Compound	Symmetry	Functional	Remark	Result	experimental value
SrIrO3	Cmcm	HSE06	-	maximum magnetic moment on an individual atom 0.47 μ_B; magnetic polarization J 0.00 T	-
HfTi₂Mo	F4̄3m, #216	PBEsol	the magnetic order is undecided	maximum magnetic moment on an individual atom 0.61 μ_B; magnetic polarization J 0.21 T; Fermi-level spin polarization magnitude 1 %; energy of the lowest non-ferromagnetic order relative to the ferromagnetic state 1 meV per magnetic atom	-
rambergite (MnS)	-	r2SCAN	-	maximum magnetic moment on an individual atom 4.14 μ_B; magnetic polarization J 0.00 T; energy of the lowest non-ferromagnetic order relative to the ferromagnetic state -173 meV per magnetic atom	ordered moment 5 μB (wurtzite, for Mn)
LaCoN	P4₂/mmc, #131	r2SCAN	-	maximum magnetic moment on an individual atom 1.41 μ_B; magnetic polarization J 0.00 T; Fermi-level spin polarization magnitude 0.00 %; energy of the lowest non-ferromagnetic order relative to the ferromagnetic state -8 meV per magnetic atom	-